Simulation summary

According to LAK on r²SCAN geometries, an O atom (bonded to 2 In and 1 Ga; 3.00 Å from the defect) at an O vacancy (charge 0; the missing O was bonded to 3 In and 1 Zn; nearest metals In at 1.7 Å, Zn at 1.7 Å, In at 2.3 Å, In at 2.6 Å and Ga at 3.6 Å) in amorphous InGaZnO4 (remark: such values missed their lab check; a learned potential made the glass) has a C_Q (e²qQ/h) of ¹⁷O of 5.24 MHz.